Computed values

vdW-DF2 gives Pt(MeCp)Me3 adsorbed on bare Rh(111) (molecular adsorbate, areal density 1.01 nm⁻²) (remark: partly dissociated, with a bond stretched by over 18%) a shortest bond from adsorbate Pt to surface Rh of 2.72 angstrom.